Calculated properties

Task: estimate the r2SCAN+rVV10 result for C34H26 (space group P-1).
Answer: mean electron effective mass 2.70 m_e

Task: estimate the r²SCAN result for Rb3AcPu2O9 (rubidium actinium plutonium oxide) (space group P-3m1).
Answer: mean electron effective mass 14.00 m_e

Task: estimate the r2SCAN+U+rVV10 result for CsHgMoCl6 (cesium mercury molybdenum chloride) (space group P312).
Answer: mean electron effective mass 1.70 m_e

Q: What does r2SCAN+rVV10 give for C10H8Cl2CuN2 (space group C2/c)?
A: The mean electron effective mass is 13.00 m_e.